Computed values

Cd3Sn2S2Te3 [C2/m], lattice parameters set to Sn2Ge3S2Te3 values / DFT-HSE06 / computed band gap Eg: 0.0 eV